First-principles data

Formula  Symmetry  System  Theory  Shear modulus [GPa]  Young's modulus [GPa]
LaMgAl  Pnma  spin polarisation off  r2SCAN meta-GGA  28.9  72.3
YNi₂Si₂  I4/mmm  -  r2SCAN meta-GGA  78  199
Tl₄(SeO₃)(SeO₄)  Cm  -  r2SCAN+rVV10  9.3  25.2
lautite (CuAsS)  Pnma  -  r2SCAN meta-GGA  34.6  90